β-Si3N4(0001) terminated with 6.0 NH2 and 6.0 NH groups per nm², reaction N-H* + Co(iPr-amd)2 → N-Co(iPr-amd)* + HiPr-amd (first ligand exchange; iPr-amd = N,N'-diisopropylacetamidinato), 1.50 nm² cell | rev-vdW-DF2//r2SCAN+rVV10 (remark: not checked against measurements) | desorption energy of the gaseous product 0.83 eV
Si(100)-(2×1) surface with one NH2 and one H per dimer (all NH2 on the same side of the dimer row), etch step (*Si)2(*SiH)Si(NH2) + HF(g) + HF(g) → (*Si)(*SiH)SiF(NH2) + *SiH + HF(g) (HF breaking the Si-Si back bond, with a second HF as the proton's relay), 1.18 nm² cell | HSE06-D3(BJ)//r2SCAN+rVV10 (remark: not checked against measurements; a better way to the gas may need less) | desorption energy of the gaseous product 0.36 eV
(100) LiF surface, ligand transfer F* + Htfac → tfac* + HF (tfac = trifluoroacetylacetonate), which hands tfac to a top Li atom (originally bonded to 5 F), 1.18 nm² cell | RPBE//r2SCAN+rVV10 (remark: not checked against measurements; includes a rearrangement after desorption; the ligand ends on another atom) | desorption energy of the gaseous product -0.50 eV
F-covered monoclinic HfO2(-111), 18.3 F atoms/nm², etch step *HfF4 + *O + HF(g) + HF(g) → *HfF4-F + *O-H + HF(g) (HF splitting its H-F bond over HfF4 and O, with a second HF as the proton's relay), at a site where one Hf atom starts bonded to O at 1.96, O at 1.98, O at 2.22, F at 2.01, F at 2.05, F at 2.14, F at 2.34 Å, 1.31 nm² cell | rev-vdW-DF2//r2SCAN+rVV10 (remark: not checked against measurements; a better way to the gas may need less; the product is barely a minimum; the surface is metastable, as it has a lower form) | desorption energy of the gaseous product 0.46 eV
low-quartz SiO2 (0001) surface covered with geminal silanols at 9.7 OH groups per nm², etch step (*O)SiF3 + CH3F(g) → *OCH3 + SiF4(g) (CH3F breaking the last Si-O back bond; once the site has reacted with 1 HF), 1.44 nm² cell | RPBE//r2SCAN+rVV10 (remark: not checked against measurements; a better way to the gas may need less; other bonds change too) | desorption energy of the gaseous product -0.09 eV
(10-10) face of AlN with all outermost Al singly NH2-terminated and all outermost N singly H-terminated, reaction N-AlMeCl* + H → N-AlMe* + HCl (ligand's removal by a hydrogen atom; following N-H* + AlMe2Cl → N-AlMeCl* + CH4; the grafted Al is bonded to one N and one NH2 of the surface), 0.93 nm² cell | rev-vdW-DF2//r2SCAN+rVV10 (remark: not checked against measurements; includes a rearrangement after desorption) | desorption energy of the gaseous product -0.11 eV